Calculated properties

PET-OMat-S (machine-learned potential) gives tetragonal Mn6In2N (P4/mmm, No. 123) a G_VRH of 45.15 GPa, an E_VRH of 102.1 GPa, an elastic stiffness constant C11 of 89.61 GPa, an elastic stiffness constant C12 of 30.92 GPa, an elastic stiffness constant C13 of 23.14 GPa and an elastic stiffness constant C33 of 82.91 GPa.
MACE-MPA-0 (machine-learned potential) gives rhombohedral La4Co2Cu (R-3m, No. 166) a G_VRH of 14.71 GPa, an E_VRH of 40.24 GPa, an elastic stiffness constant C11 of 66.27 GPa, an elastic stiffness constant C12 of 40.95 GPa, an elastic stiffness constant C13 of 38.17 GPa and an elastic stiffness constant C33 of 93.50 GPa.
GGA-PBEsol predicts that tetragonal BaSrFe2O6 (P4/mmm, No. 123) ([001]–[100] shear strain: +4.5%) has a magnetic moment per atom of 0.72 Bohr magnetons per atom.
LDA predicts that NbAgGe2 (P4/nmm) has a D(E) averaged from about 0.2 eV below to about 0.2 eV above EF of 0.326 states/eV per atom.
rVV10 gives monoclinic PbGe5Se8 (C2/m, No. 12) a D(E) averaged from about 0.4 eV below to about 0.4 eV above EF of 0.543 states/eV per atom.
PET-OMAD-S (machine-learned potential) gives tetragonal BeCdGe2P4 (I-4, No. 82) an E_f of -0.16 eV atom⁻¹.
GGA-PBEsol predicts that monoclinic FeNi2Te4 (C2/m, No. 12) (ε_biax = +1% in the (100) plane) has a distance from nickel to the furthest atom in its first coordination sphere of 2.721 Å and a lattice strain perpendicular to the (100) planes of -0.993 %.
PET-OMat-S (machine-learned potential) predicts that rhombohedral K3TaSeTe3 (R3m, No. 160) has an E_f of -0.88 eV atom⁻¹.
PET-OMAD-S (machine-learned potential) predicts that Cd2Hg2Te3S (P1) (-3% uniaxial strain along [001], other dimensions held) has an E(ε) − E(0) of 4.877 meV atom⁻¹ and a σ (uniaxial, tension positive) of -1.658 GPa.
r²SCAN gives VTeS (P2/m) (spins ferromagnetic) a magnetic moment per atom of 0.34 Bohr magnetons per atom.
PET-OMat-S (machine-learned potential) gives trigonal In4P2AsSb (P3m1, No. 156) a lowest optical phonon frequency at Γ (imaginary shown as negative) of 25.93 1/cm.
r2SCAN+rVV10 gives rhombohedral Co3Ni2AgIn2 (R3m, No. 160) (remark: doubtful: it includes the strain energy of another functional's geometry) an E_f of 0.21 eV atom⁻¹.
GGA-PBEsol predicts that ScBi3Ru2O9 (C2/m) (at 15 GPa) has a magnetic moment per atom of 0.08 Bohr magnetons per atom.
HSE gives tetragonal V5CoSi2 (P-4m2, No. 115) an E_f of -0.49 eV atom⁻¹.
HSE06+D3 predicts that triclinic C20H16Br2 (P-1, No. 2) (P = 1.5 GPa) has a distance from hydrogen to the furthest atom in its first coordination sphere of 1.084 Å and a volumetric strain of -10.12 %.
LDA predicts that Cd2ZnS3 (P3m1) has a calculated band gap Eg of 1.06 eV.